Simulation summary

1. Σ83 (119)[1-10] symmetric tilt grain boundary in diamond-cubic C: r2SCAN meta-GGA (remark: from thin grains and few k-points, so it can be tenths of an eV off; a lower structure may exist) theoretical band gap 4.43 eV
2. the Σ3 (112)[1-10] symmetric tilt grain boundary in diamond-cubic Si: HSE06 hybrid DFT (remark: from thin grains and few k-points, so it can be tenths of an eV off; a lower structure may exist; the cell has a built-in field) theoretical band gap 1.49 eV, highest occupied level relative to the bulk valence band maximum -0.16 eV, lowest empty level relative to the bulk conduction band minimum 0.19 eV
3. aluminum nitride AlN (#186), ordered Sc-for-Al substitution (1 per 8 Al sites), wurtzite structure, neutral Al7ScN8 cell of symmetry P3m1, in shear on (10-10) along [-12-10], other stresses relaxed: HSE06 on r2SCAN geometries (remark: on a coarse k-mesh that may miss the band edges) band gap (from the highest filled to the lowest empty level, so zero if the guest adds carriers, at r2SCAN's highest stress) 4.75 eV